Computed values

amorphous InGaZnO₄ quenched at 3 K/ps, O atom (bonded to 1 In, 1 Ga and 1 Zn; to 2 In and 1 Zn without the defect; 1.87 Å from the defect) at interstitial H (charge -1; as a hydroxyl; nearest metals Zn at 2.3 Å, Zn at 2.6 Å, Zn at 2.6 Å, In at 2.7 Å and Zn at 2.9 Å) | r2SCAN (remark: such values missed their lab check; a learned potential made the glass; metals trap two of the electrons, and in HSE06 such forms are almost never as stable as charge +1; includes a lasting rearrangement of the glass) | ¹⁷O quadrupolar coupling constant C_Q 2.69 MHz | asymmetry parameter η of the electric field gradient tensor 0.89